First-principles data

With PBEsol+D3(BJ), we obtain for orthorhombic Mg2ZnHgSeTe3 (space group Aem2, #39) (remark: doubtful: it includes the strain energy of another functional's geometry) a mixing energy relative to Mg2Hg2SeTe3 and Mg2Zn2SeTe3 in the Pmm2 structure of -4.097 meV/atom.